DFT results

DD-r2SCAN run on monoclinic hafnium oxide, Hf-site Ir, N↑ − N↓ equivalent to 1 μB at q = -4 and 0 μB at q = -5, higher-lying local minimum at q = -4 (remark: it has rearranged away from the named sites; one charge is never the lowest (negative U); an unsure charge correction; the host also self-traps holes; such values missed their lab check) finished: vertical PL energy, valence band hole captured by the defect at q = -5 = 3.87 eV, Franck-Condon photoionization energy for hole release from charge -4 = 6.15 eV